With HSE06, we obtain for CaInSe₂ [P4/mmm, tetragonal] (remark: doubtful: it includes the strain energy of another functional's geometry) an E_f of -1.33 eV atom⁻¹.

With HSE06, we obtain for B2 PdCu [Pm3̄m, cubic] (P = 8 GPa) (remark: without LO-TO splitting) an ω_max(Γ) of 229 cm^-1.